Simulation summary

crystal & symmetry & case & functional & remark & result & measured \\
\hline
hexagonal UPd₂Al₃ & P6/mmm & - & PET-OMat-S (machine-learned potential) & not the ground state & formation energy -0.58 eV atom⁻¹ & - \\
trigonal silver gallium sulfide & P3m1 & in the AgAlS₂ lattice & HSE06 & - & second-order elastic constant C33 196.8 GPa; second-order elastic constant C44 15.87 GPa; Poisson's ratio from the Hill-averaged bulk and shear moduli 0.365; aggregate compressional wave velocity VP 4.800 km s⁻¹; transverse sound velocity vt of the polycrystalline aggregate 2.213 km s⁻¹; Debye temperature derived from elastic moduli 281.2 K & unstrained AgGaS2 (I-42d): Poisson's ratio = 0.37, Debye temperature = 255 K (single crystal) \\
NiAg2In3 & P3m1 & - & BLYP & doubtful: it includes the strain energy of another functional's geometry & formation energy 0.28 eV atom⁻¹ & - \\
trigonal Hf₃ZrS₅Te₃ & P3m1 & +1.6% (0001) biaxial strain & r²SCAN+D3(BJ) & - & cell parameter a 3.803 Å; unit-cell parameter c 24.80 Å; mass per unit volume 6.253 g/cm3; average nearest-neighbour interatomic distance 2.639 Å; shortest S–neighbor distance in the first coordination shell 2.538 Å; d_max from S to its first coordination shell 2.578 Å & - \\
tetragonal LiNbPt₂ & P4/mmm & - & TPSS & - & average DOS within approximately ±0.2 eV of the Fermi level 0.618 states/eV per atom & - \\
tetragonal Ag₂CuInS₄ & I4̄2m & - & r2SCAN & doubtful: the average over energy may be far from the value at the Fermi level itself, and can even change the other way & average DOS within approximately ±0.2 eV of the Fermi level 0.695 states/eV per atom & - \\
trigonal Ti₇W₆O₃₀ & P3 & - & LDA & - & formation energy -2.90 eV atom⁻¹ & - \\
tetragonal EuSnSeTe & I4̄m2 & - & PBEsol & - & average DOS within approximately ±0.2 eV of the Fermi level 1.686 states/eV per atom; spin polarization near the Fermi level 95.85 %; largest local spin magnetic moment μ_spin 6.576 Bohr magnetons & - \\
cubic LuCu₆N₈ & Fm3̄m & - & HSE06 & - & volume 12.7 Å^3/atom & - \\
rhombohedral Al₅N₂P₂Sb & R3m & - & PBEsol & - & formation energy -0.43 eV atom⁻¹ & - \\
hexagonal Lu₃Zn₄Si₂ & P6̄2m & - & HSE06 & - & second-order elastic constant C33 165.5 GPa; second-order elastic constant C44 89.92 GPa; Poisson's ratio from the Hill-averaged bulk and shear moduli 0.191; aggregate compressional wave velocity VP 4.592 km s⁻¹; transverse sound velocity vt of the polycrystalline aggregate 2.839 km s⁻¹; Debye temperature derived from elastic moduli 354.5 K & - \\
orthorhombic PbGe₂Si₅ & Pmm2 & uniaxial strain ∥ [001]: -1.2% & r2SCAN & - & d_max from Pb to its first coordination shell 2.599 Å; mean transverse normal strain 0.329 % & - \\
Sr2Ti2Sb2OF2 & I4/mmm & - & r2SCAN & - & average DOS within approximately ±0.2 eV of the Fermi level 0.406 states/eV per atom & - \\
hexagonal Hf₆CuTeSe & P6̄ & - & SevenNet-l3i5 (machine-learned potential) & - & bulk elastic modulus 105 GPa & - \\
lanthanum zirconate pyrochlore & - & +2.4% (111) biaxial strain & HSE06 & - & cell parameter a 10.90 Å; mass per unit volume 5.881 g/cm3; average nearest-neighbour interatomic distance 2.169 Å; shortest La–neighbor distance in the first coordination shell 2.324 Å; d_max from La to its first coordination shell 2.709 Å; ε⊥ (normal to the (111) plane) -1.679 % & unstrained La2Zr2O7 (Fd-3m): density = 6.05 g/cm³; unstrained La2Zr2O7 (pyrochlore, Fd-3m): a = 10.868 Å (powder, XRD Rietveld refinement) \\
orthorhombic UIrSn₂ & Immm & - & PBEsol & - & mass per unit volume 12.42 g/cm3; average nearest-neighbour interatomic distance 2.739 Å; cell parameter a 4.504 Å; lattice parameter b 9.444 Å; unit-cell parameter c 16.78 Å; mean distance between the Sn site and its first-shell neighbors 2.690 Å & - \\
orthorhombic Y₂Fe₂In & Cmmm & -1.6% (010) biaxial strain & HSE06 & - & volume 20.3 Å^3/atom & - \\
orthorhombic PtPd₂Al & Fmmm & uniaxial strain ∥ [100]: +1% & r2SCAN & - & average DOS within approximately ±0.2 eV of the Fermi level 0.533 states/eV per atom; strain energy 0.218 meV per atom; applied uniaxial stress (σ > 0 for tension) 0.446 GPa & - \\
orthorhombic Zn₂Cd₂S₂SeTe & Ama2 & - & PBEsol & - & calculated energy band gap 0.16 eV & - \\
HfMoSiC3 & P3m1 & - & r2SCAN & - & calculated energy band gap 0.00 eV & - \\
AgCu & R-3m & -0.75% uniaxial strain along [0001] & PBEsol & - & average DOS within approximately ±0.2 eV of the Fermi level 0.286 states/eV per atom; average electron speed at the Fermi level 12.13 10⁵ m/s; strain energy 0.504 meV per atom; applied uniaxial stress (σ > 0 for tension) -1.357 GPa & - \\
δ-Pd₂Al₃ & P3̄m1 & - & r2SCAN & - & mass per unit volume 6.136 g/cm3; average nearest-neighbour interatomic distance 2.531 Å; cell parameter a 4.219 Å; unit-cell parameter c 5.158 Å; average Pd-site bond length (11 nearest neighbors) 2.686 Å & density = 6.132 g/cm³ (X-ray), a = 4.21, c = 5.15 Å \\
hexagonal Nb₆FeBi₂ & P6̄2m & - & MACE-MPA-0 (machine-learned potential) & - & volume 18.9 Å^3/atom & - \\
rhombohedral Sc₄PdNi₃ & R3̄m & - & MACE-MPA-0 (machine-learned potential) & - & second-order elastic constant C44 45.12 GPa; Poisson's ratio from the Hill-averaged bulk and shear moduli 0.326; aggregate compressional wave velocity VP 5.297 km s⁻¹; transverse sound velocity vt of the polycrystalline aggregate 2.693 km s⁻¹; Debye temperature derived from elastic moduli 352.7 K & - \\